Simulation summary

Crystal & Symmetry & System & Theory & Surface energy [J/m2] \\
\hline
C54-titanium disilicide(010) surface & - & 6.2 Å thick layer & SevenNet-0 (machine-learned potential) & 1.50 \\
CrSn2(0001) surface & P6_222 & 12.4 Å thick layer & DFT (PBEsol) & 0.60 \\
WCo3 & Pm-3m & (111) surface, 4.1 Å film & EAM (force field) & 1.79 \\
InAl2P2As(11-20) surface & P3m1 & 6.0 Å thick layer & MACE-MPA-0 (machine-learned potential) & 0.65 \\
FeCo3(001) surface & P2/m & 8.1 Å thick layer & DFT (PBEsol) & 2.55 \\
LiAg2Cd & Fm-3m & (110) surface, 11.7 Å film & PET-MAD-S 1.6 (machine-learned potential) & 0.74 \\
monoclinic HfO2 & P21/c & (010) surface, 5.2 Å film & DFT (PBE) & 2.40 \\
alpha-LiAlO2 & R-3m & (11-20) surface, 12.7 Å film & rigid-ion Morse (force field) & 2.65 \\